Calculated properties

Ru(CH3C(CH)CHC(CH2)CH3)(EtCp) adsorbed on Ru(0001) by rev-vdW-DF2 (remark: this method missed its lab check; some starts fell apart, so it may be short-lived) -> energy of formation from Ru(s), CH₄(g) and H₂(g) 10.31 eV
Mo(cyclo[CCHCHCHCHCH])(CO)3 adsorbed on Mo(110) precovered with 11.4 O per nm², 1.75 nm² cell by rev-vdW-DF2 (remark: this method missed its lab check on clean surfaces; the layer has a lower arrangement that the search missed) -> formation energy (reference phases: Mo(s), CH₄(g), H₂O(g), H₂(g)) 11.52 eV, ΔΔE_ads vs. clean surface (positive = weaker binding) 4.06 eV
interstitial O in amorphous InGaZnO4 of low density (5.53 g/cm³), at a site where it rests at charge 0 as a peroxide ion, with O bonded to In at 2.29 Å, In at 2.29 Å, and O bonded to In at 2.12 Å, In at 2.22 Å, In at 2.31 Å, Fermi level at the conduction band minimum, against ½O2 by HSE06 (relaxed in HSE06) (remark: a learned potential made the glass; not checked against measurements, and a related check on crystals missed; one site in one model) -> charged-state formation energy (q = 0) 1.25 eV, charged-state formation energy (q = -1) 0.19 eV, charged-state formation energy (q = -2) -1.24 eV